Computed values

We ran DFT-r2SCAN on As2 Cl1 O10 Pr5 [C2/m] (remark: 4f moments left out) and found that its magnetic moment is 0.00 Bohr magnetons per atom.
We ran r2SCAN+rVV10 on CaY2HfSe6 [Fdd2] and found that its magnetic moment is 0.00 Bohr magnetons per atom.
We ran r2SCAN+rVV10 on Cu3 Ga1 In2 Se6 [C2] and found that its magnetic moment is 0.00 Bohr magnetons per atom.
We ran DFT-HSE06 on Bi2 Br2 Cu1 La1 O4 [I4̄m2] and found that its magnetic moment is 0.00 Bohr magnetons per atom.
We ran DFT-r2SCAN on Ir5 Ni10 Os1 Te32 [C2/m] and found that its magnetic moment is 0.00 Bohr magnetons per atom.
When Al1 Cs1 Ge1 O4 [Pma2] is calculated with DFT-r2SCAN, the magnetic moment is 0.00 Bohr magnetons per atom.
When Ag2SiS3 [P21/c] is calculated with DFT-HSE06, the magnetic moment is 0.00 Bohr magnetons per atom.
We ran MS2 on Ag3 Ba4 Si20 [Pm3̄n] and found that its magnetic moment is 0.00 Bohr magnetons per atom.
We ran r2SCAN+rVV10 on Sb1 Sn4 Te3 [I4/mmm] and found that its magnetic moment is 0.00 Bohr magnetons per atom.
When Ca1 F1 Na1 O1 [P4/mmm] is calculated with DFT-r2SCAN, the magnetic moment is 0.00 Bohr magnetons per atom.
When Cu3Mn2TaO6 [C2/m] is calculated with r2SCAN+U+rVV10, the magnetic moment is 0.00 Bohr magnetons per atom.
When Re21 Si3 Ti5 [R3m] is calculated with DFT-r2SCAN, the magnetic moment is 0.00 Bohr magnetons per atom.